Simulation summary

optB86b-vdW gives LaAuGa2Al4 (P4/mmm) a volume of 19.4 Å³/atom.